{"formula": "monoclinic zirconium oxide", "sg": "P21/c", "case": "Ta replacing Zr next to Si replacing Zr, charge 0, spin 1/2, about C1 symmetry, nucleus: Zr with 7 O at 2.04 to 2.28 Å, 3.47 Å from the atom with the most spin", "xc": "DD-PBE0 on HSE06 geometries", "remark": "not checked against measurements; this charge is never the stable one", "C_Q(⁹¹Zr) [MHz]": -18.4}